| crystal | space group | method | remark | result |
|---|---|---|---|---|
| tetragonal MnSi2 | P4/mmm | PBEsol | - | net moment 0.1 μB per atom |
| tetragonal Zr2Ge | P4/nmm | r2SCAN | - | volume 20 Å³ per atom |
| trigonal PdCo2InSb | P3m1 | r2SCAN | - | volume 16 Å³ per atom |
| triclinic In4S2TeSe3 | P1 | r2SCAN | doubtful | hole mass (harmonic mean over directions) 1.187 m_e |